Simulation summary

Compound & System & Theory & Zero point energy (ZPE) [eV] \\
\hline
gaseous Ni(CO)3(OH2) & name: aquatricarbonylnickel & ωB97X-D3(BJ) & 1.303 \\